rutile TiO2 with 1 Ti replaced by Sc and 1 by Sb in a supercell of 8 formula units, lowest arrangement found, stress-free, space group C2/m, the ideal rutile cell's axes a ≤ b, single domain at 0 K and fixed strain; DFT (PBEsol) (remark: the same calculation in r2SCAN+rVV10 missed its lab check; undoped rutile TiO2 comes out much too soft); lowest principal value of the static dielectric constant κ 43.9; middle eigenvalue of ε_static 105; largest principal static dielectric constant 264
baddeleyite-type HfO2, nitrogen on the oxygen site, O site, CN = 3 (Hf), d_avg = 2.08 Å, M = 1 μB (q = +2), 0 μB (q = +1), metastable at q = +2; HISS (remark: one charge is never the lowest (negative U); such values missed their lab check); vertical emission energy for radiative capture of an electron by the defect in charge state +2 2.94 eV; vertical optical transition energy for electron ionization at q = +1 5.90 eV
Co(0001) with an adatom, reaction Co* + H(Me2amd)(g) → Co(Me2amd)(g) + 0.5 H2(g) (Me2amd = N,N'-dimethylacetamidinate) at the added Co atom (originally bonded to 3 Co), 1.31 nm^2 surface supercell; rev-vdW-DF2//r2SCAN+rVV10 (remark: not checked against measurements); overall reaction energy per removed atom 2.83 eV
chlorine-terminated Si(001)-2×1 surface, reaction SiH2(g) + Cl* → SiH2Cl* (insertion in a surface bond) at a surface Ge atom next to Ge, periodic surface cell, 2.36 nm²; rev-vdW-DF2//r2SCAN+rVV10 (remark: not checked against measurements; a structure isn't fully relaxed); ΔE_ads before reaction (negative if bound) -1.79 eV; energy change on going from the separated reactants to the product -3.03 eV
amorphous InGaZnO4 quenched at 270 K/ps, O atom (neighbours Ga at 1.96 Å (which has 5 O), Zn at 2.09 Å (6 O), In at 2.19 Å (6 O), In at 2.23 Å (6 O)), non-defective cell, melt-quench realization 7; r2SCAN meta-GGA (remark: not checked against measurements; a learned potential made the glass); O 1s binding energy shift in the initial-state approximation, relative to the O mean in the pristine film -0.35 eV
cleavage of chlorine from surface-bound SiClI3, with SiI3 and Cl both staying adsorbed, on Mo3Si(110) terminated by silicon; harmonic transition-state theory on optB88-vdW//rev-vdW-DF2 (remark: the same calculation in rev-vdW-DF2 missed its lab check on barriers; only an estimate, as no saddle converged; further bonds break past the saddle); lg(k_fwd/s⁻¹) at 200 °C 7.5; lg(k_fwd/s⁻¹) at 300 °C 8.5; lg(k_fwd/s⁻¹) at 400 °C 9.2; log10 of the reverse rate coefficient in s⁻¹ per surface site at 300 °C, for unit coverages of the reacting species 6.2; log10 of the reaction probability per incident gas molecule at 300 °C 0.0
gas-phase reaction of TiI4 with CH3CH(CH3)OH to form Ti(CH3CH(CH3)O)I3 by proton transfer and HI elimination; ωB97X-D3(BJ); ΔS of reaction at 1 bar and 298 K 1.5 J/(mol K); ZPE correction to ΔH_rxn -12.9 kJ mol⁻¹
AlH3 adsorbed on Al-terminated γ-TiAl(110); detailed balance with unit sticking on r2SCAN+rVV10//rev-vdW-DF2 (remark: the same calculation in rev-vdW-DF2 missed its lab check on binding energies; the slab's lower magnetic state isn't used); log10 k_des (s⁻¹) at 200 °C -7.4; log10 k_des (s⁻¹) at 300 °C -3.3; log10 k_des (s⁻¹) at 400 °C -0.4
Ta at the coincidence interface of Mo(110) with N-terminated WC-type TaN(0001), substituting on the most open Mo site, one solute atom per 1.05 nm², matched at 15:14 surface cells, rotated by 0.4°, TaN strained by 1.4% and -0.7%; r2SCAN meta-GGA (remark: not checked against measurements; an idealized interface, with no sites tried inside the TaN); E_seg vs. substitutional solute in bulk Mo (E_seg < 0: segregation favored) 0.09 eV
HCOOH* → CHOH* + O* on Mo(321); r2SCAN+rVV10//rev-vdW-DF2 (remark: not checked against measurements); reaction energy at infinite separation of the adsorbed species -1.12 eV
isolated Kr⁰–Ru⁰ atom pair, lowest-energy state found, classical scattering from the repulsive branch, as a function of c.m. collision energy; scalar-relativistic ωB97M-V (remark: not checked against measurements); diffusion cross section at 100 eV 4.70 Å²; diffusion cross section at 300 eV 3.01 Å²; diffusion cross section at 1000 eV 1.65 Å²; diffusion cross section at 3000 eV 0.858 Å²
shorted parallel-plate capacitor made of (0001)-oriented WZ Al0.67Sc0.33N and (111)-oriented, tantalum-terminated TaC electrodes, 8 cation layers, ordered alloy whose minority cations form zigzag chains, rocksalt TaC pseudomorphic to the film, single ferroelectric domain, abrupt junctions; RPBE on r2SCAN+rVV10 geometries (remark: the same calculation in HSE06 missed its lab check; carriers spilled into the film in r2SCAN+rVV10, so barriers and fields reflect a pinned band edge, not the interface); EC − EF at the interface that the polarisation points away from 0.75 eV; n-type SBH (polarization into the interface) -0.38 eV; p-type Schottky barrier with polarisation pointing away from the interface 1.83 eV; φBp at the interface where P points from the film into the electrode 2.96 eV
α-cristobalite SiO2(101) with 4.9 single silanols per nm², surface O atom (bonded to Si, and to B of the adsorbate; 0.3 Å below the adsorbate-free surface's top heavy atom) beside the adsorbed product of the step O-BCl2* + NH3 → O-BCl(NH2)* + HCl (earlier: BCl3 binds at O-H and loses Cl as HCl), coverage 0.61 per nm²; PBEsol ΔSCF on r2SCAN+rVV10 geometries (remark: its lab check passed, but had no case like this; the product may have lower forms); O 1s core ionization energy (relative to the vacuum level of the surface with no adsorbate, calibrated using one experimental peak) 538.36 eV; O 1s BE shift from the substrate signal 0.42 eV
substoichiometric polar Pca2_1 Hf0.25Zr0.75O2 with uncompensated oxygen vacancies occupying 1.56% of the O sublattice, fully relaxed, single Zr24Hf8O63 SQS; r2SCAN meta-GGA (remark: not checked against measurements); a 5.274 Å; b-axis lattice parameter 5.062 Å; cell length c 5.080 Å
gas-phase reaction Ga(OtBu)3 → Ga(OH)(OtBu)2 + Me2C=CH2; ωB97M(2)//PBE0-D3(BJ) (remark: not checked against measurements); enthalpy of reaction at 298 K 66.8 kJ mol⁻¹
a-InGaZnO (In:Ga:Zn = 10:1:1), nearest metal to an H on metal at interstitial H (charge -1); LAK ΔSCF on r2SCAN geometries (remark: not checked against measurements; a learned potential made the glass; without the cell's charged background, about 0.2 eV higher per unit of positive charge; some sites include a lasting rearrangement of the glass; most sites probably have a lower form); In 3d XPS binding-energy shift from the element's average in the defect-free film (mean over 14 In-occupied sites) -0.14 eV; In 3d BE shift vs. the defect-free film's In mean (lowest of 14 In sites) -0.62 eV; highest indium 3d binding-energy shift among the 14 sites occupied by indium, with that element's mean in the defect-free film taken as zero 0.20 eV; In 3d core-level shift (CLS) from the mean In 3d binding energy of the defect-free film, averaged over the 4 sites with 4 O and 1 H nearest neighbours 0.03 eV; In 3d core-level shift (CLS) from the mean In 3d binding energy of the defect-free film, averaged over the 10 sites with 5 O and 1 H nearest neighbours -0.20 eV
a-InGaZnO (In:Ga:Zn = 2:1:2), Zn atom (neighbours O at 1.97, 2.00, 2.06 and 2.16 Å; H at 1.66 Å; nearest metal Zn at 2.63 Å; 1.66 Å from the defect) at interstitial H (charge 0; as H on metal; nearest metals Zn at 1.7 Å, Ga at 3.0 Å, Zn at 3.4 Å, In at 3.4 Å and In at 3.5 Å); HSE06 on r2SCAN geometries (remark: a learned potential made the glass; the structure isn't a minimum in HSE06; this form is never the stable one in HSE06); local s spin magnetization inside the PAW sphere 0.003 electrons; spin-up minus spin-down p occupancy of the atom's PAW sphere 0.028 electrons; on-site d spin population (PAW sphere) 0.077 electrons
pre-reaction complex for the gas-phase abstraction reaction MoOF4 + SiCl3 → MoOF3 + SiCl3F, doublet state; PBE0-D3(BJ)//ωB97X-D3(BJ) (remark: not checked against measurements); ΔH_298 with respect to the isolated reactants -17.8 kJ mol⁻¹
atomic Cl adsorbed on bare 4H-SiC(11-20), coverage of 0.93 × 10¹⁴ cm⁻²; r2SCAN+rVV10; energy cost of deforming the surface to its adsorbed geometry 0.84 eV; interaction energy (E_int) of the distorted fragments, adsorbate and surface -4.43 eV; nonlocal correlation contribution to the adsorption energy (dispersion) -0.13 eV; change in zero-point vibrational energy on adsorption 0.04 eV; highest adsorbate harmonic frequency 580 cm⁻¹
gallium zinc oxide (amorphous, 1 Ga per 1 Zn), O atom (bonded to 1 Ga and 2 Zn; 2.76 Å from the defect) at an O vacancy holding one H (charge -1; as H on metal; the missing O was bonded to 2 Ga and 2 Zn; nearest metals Ga at 1.5 Å, Ga at 1.6 Å, Zn at 1.9 Å, Zn at 2.4 Å and Zn at 2.9 Å); LAK on r2SCAN geometries (remark: such values missed their lab check; a learned potential made the glass; metals trap two of the electrons, and in HSE06 such forms are almost never as stable as charge +1); NQCC C_Q for ¹⁷O 5.30 MHz
Ta (Im-3m), Sc on Ta's site at the top of the slip by 1/2[1-11] on (110); PBEsol on r2SCAN geometries (remark: not checked against measurements); E_seg at the site nearest the fault plane, negative for binding -0.302 eV
gaseous ZrF2(NMe2), name: (dimethylamido)difluorozirconium; r2SCAN-D4//ωB97X-D3(BJ) (remark: not checked against measurements); vertical ionization energy 6.79 eV; adiabatic ionization energy 6.67 eV; EA_v 0.37 eV; adiabatic electron affinity (EA_a) 0.43 eV; anion VDE 0.45 eV
parallel bilayer of InSe with its upper layer shifted 5/12 of the cell's long diagonal from AbbA AbbA stacking, at +2% biaxial strain, sites lettered from the bottom, anions in capitals, AbbA BccB is at 1/3; r2SCAN+rVV10 (remark: not checked against measurements); E − E(AbbA BccB) 12.52 meV per unit cell; interlayer distance between facing atomic planes 3.162 Å; Δφ (electrostatic potential in vacuum, above minus below) 6.9 mV
clean Ru(0001), band of the wag of NH2 bonded to N and Ru (one mode per cell) at the reacting site after the step N2H4 → NHNH2* + H* (N2H4 dissociates at a bond to H), supercell cross-section 1.0 nm²; r2SCAN+rVV10 (remark: such values missed their lab check in r2SCAN+rVV10; the product may have lower forms); vibrational frequency in the harmonic approximation 1060 cm⁻¹; harmonic frequency with H replaced by D 780 cm⁻¹
bare Pt(111), reaction Ru(tmm)(CO)3 → C7H5O3Ru* + H* (by C-H scission; Ru(tmm)(CO)3 = tricarbonyl(trimethylenemethane)ruthenium) at a full inhibitor layer of ethanol (bound by EtOH → C2H5O* + ½ H2; 4.2 per nm²), less one molecule per cell,, 1.67 nm² cell, gas at 10 Pa; transition-state theory on rev-vdW-DF2//r2SCAN+rVV10 (remark: not checked against measurements; assumes that the H is carried off; with estimated vibrations); log10 of the net rate per site in s⁻¹ at 150 °C, ignoring competing reactions -10.1; log10 of the net rate per site in s⁻¹ at 250 °C, ignoring competing reactions -8.6; log10 of the net rate per site in s⁻¹ at 350 °C, ignoring competing reactions -7.5
HfO2:Y (Pca2₁, 6.25% cation-site substitution, 1.56% of O sites vacant for charge balance), (111) film, +2% biaxial strain, one Hf30Y2O63 SQS; r2SCAN+rVV10 (remark: not checked against measurements); average low-frequency dielectric constant at constant strain 24.0; through-thickness static dielectric constant at fixed strain 22.3; mean high-frequency relative permittivity 4.65; εaa(0) at fixed strain, a being the long axis 20.0; clamped static relative permittivity along b 25.2; κ along the polar axis c (static, fixed strain) 26.7
HCl on the fluorinated rutile SnO2(110) surface carrying 4.7 terminal and 4.7 bridging F atoms per nm², undissociated, 0.78 molecules/nm²; r2SCAN+rVV10 (remark: not checked against measurements; depends on the slab's thickness); adsorption energy, defined as E(adsorbate/surface) − E(surface) − E(free adsorbate) -0.34 eV
clean Cu(111), bis(cyclopentadienyl)dihydridomolybdenum adsorbed, simulation cell cross-section 0.88 nm²; transition-state theory on rev-vdW-DF2//r2SCAN+rVV10 (remark: this method missed its lab check on desorption); Arrhenius E_des for intact molecular desorption at 250 °C 1.05 eV; base-10 logarithm of the rate constant for desorption of the intact molecule in s⁻¹ at 150 °C 4.7; base-10 logarithm of the rate constant for desorption of the intact molecule in s⁻¹ at 250 °C 7.1; base-10 logarithm of the rate constant for desorption of the intact molecule in s⁻¹ at 350 °C 8.7; base-10 logarithm of the rate constant for desorption of the intact molecule in s⁻¹ at 450 °C 9.8
wurtzite InN, arsenic on the indium site, +2 charge state, excluding phonon scattering by free carriers, isotropic average; HSE06 (partly with r2SCAN force constants) + T-matrix and Boltzmann transport (remark: the same calculation in r2SCAN missed its lab check on dopants that give free carriers; the defect's scattering is probably a little low); lattice thermal conductivity (LTC) with 1 × 10^17 defects/cm^3 at T = 300 K 132 W/mK; phonon thermal conductivity at 300 K and a defect density of 1 × 10¹⁸ cm⁻³ 129 W/mK; lattice thermal conductivity at 300 K for a defect concentration of 1 × 10¹⁹ cm⁻³ 112 W/mK; lattice thermal conductivity at 300 K for a defect concentration of 1 × 10²⁰ cm⁻³ 69.3 W/mK; lattice thermal conductivity κL (300 K, 1e21 defects/cm³) 30.4 W/mK
a-TiO2 slab with 4.1 surface OH per nm², reaction O-[C5H13O2Si]* + MoCl5 → O-MoCl4* + [C5H13O2Si]Cl* at a full inhibitor layer of trimethoxy(propyl)silane (bound by Si(nPr)(OMe)3 + H* → SiC5H13O2* + CH4O; 2.0 per nm²), less one molecule per cell,, cell footprint 1.46 nm², gas pressure set to 10 Pa; transition-state theory on r2SCAN+rVV10 (remark: not checked against measurements; from a constrained structure, not a true saddle; one patch of a glass that a learned potential made; the product can fall back, so it assumes a further step that takes 1 s; the true top may be higher; with estimated vibrations); log10 of the net rate per site in s⁻¹ at 250 °C, ignoring competing reactions -2.8; log10 of the net rate per site in s⁻¹ at 400 °C, ignoring competing reactions -4.9; log10 of the net rate per site in s⁻¹ at 550 °C, ignoring competing reactions -6.6
Hf0.5Zr0.5O2/SiO2 bilayer on Si(001), interface 2, the first interface of SiO2 with Hf0.5Zr0.5O2; HISS (remark: one small model of the interface; the same calculation in HSE06 missed its lab check); valence-band-edge difference, amorphous SiO2 minus amorphous Hf0.5Zr0.5O2 -0.45 eV; conduction band step going from amorphous SiO2 up to amorphous Hf0.5Zr0.5O2 -1.98 eV
amorphous In-Ga-Zn oxide (In:Ga:Zn = 1:1:4), Ga atom (bonded to 4 O; 3.75 Å from the defect) at an O vacancy (charge 0; the missing O was bonded to 1 In, 1 Ga and 1 Zn; nearest metals In at 1.9 Å, Zn at 2.0 Å, Ga at 2.0 Å, Zn at 3.2 Å and Zn at 3.3 Å); r2SCAN meta-GGA (remark: such values missed their lab check; a learned potential made the glass; it may ionize in a larger cell); ⁷¹Ga C_Q -14.6 MHz; EFG asymmetry parameter η 0.81